PET-MAD, by classical dynamics predicts that Sc5Ti3N8 [#166] (temperature: 1600) has a mean linear thermal expansion from 300 K to 1600 K in dynamics under a universal potential of 10.2 10⁻⁶/K.